First-principles data

Calculations on a (110) slab of MoW4Ta3 (P4/mmm, No. 123) (11.3 Å film) with DFT (r2SCAN) yield a N(E) within ~0.2 eV of EF of 0.647 states/eV per atom.
With DFT (r2SCAN), we obtain for a (001) slab of In2Ca4O (I41/amd, No. 141) (20.5 Å film) a N(E) within ~0.2 eV of EF of 0.568 states/eV per atom.
With DFT (r2SCAN), we obtain for a (110)-cut slab of ScLa2 (about 10 Å thick, with Y for the outermost La) a N(E) within ~0.2 eV of EF of 2.008 states/eV per atom.
Calculations on a (100) slab of Ni2Pt4CoFe (I4/mmm, No. 139) (9.5 Å film) with hybrid DFT (HSE06) yield a N(E) within ~0.2 eV of EF of 0.299 states/eV per atom, a degree of spin polarisation around EF of -21.99 % and a largest local spin magnetic moment μ_spin of 3.717 Bohr magnetons.
Calculations on MgRuNiAl (F-43m) with DFT-PBEsol yield a N(E) within ~0.2 eV of EF of 0.397 states/eV per atom, an average Fermi velocity of 5.833 10⁵ m/s, a G_VRH of 87.66 GPa, a Young's modulus (Voigt–Reuss–Hill average) of 221.5 GPa, a C11 of 246.5 GPa and a C12 of 110.9 GPa.
Calculations on GdCu (Pm-3m) with hybrid DFT (HSE06) yield a N(E) within ~0.2 eV of EF of 0.559 states/eV per atom, a degree of spin polarisation around EF of 7.89 % and a largest local spin magnetic moment μ_spin of 7.147 Bohr magnetons.
Calculations on a (110)-cut slab of Pt5Rh4 (about 12 Å thick ({100} on the underlying cubic axes)) with DFT (LDA) yield a N(E) within ~0.2 eV of EF of 1.902 states/eV per atom.
Calculations on a (010) slab of GaNiLa2Si2 (Imm2, No. 44) (4.2 Å film) with DFT-PBEsol yield a N(E) within ~0.2 eV of EF of 0.761 states/eV per atom.
With r2SCAN-L, we obtain for Ag3Au2 (R-3m, No. 166) a N(E) within ~0.2 eV of EF of 0.264 states/eV per atom.
Calculations on a nanosheet of Mo2Se3Te (Pm, No. 6) (2 layers) with r2SCAN+rVV10 yield a N(E) within ~0.2 eV of EF of 0.146 states/eV per atom.
With hybrid DFT (HSE06), we obtain for PdRhLaSbAs (P4/nmm, No. 129) a N(E) within ~0.2 eV of EF of 0.303 states/eV per atom.
Calculations on a (001) film of LaRuIn4 (about 15 Å thick (on the ordered crystal's own axes), with Sn for the outermost In) with hybrid DFT (HSE06) yield a N(E) within ~0.2 eV of EF of 0.332 states/eV per atom.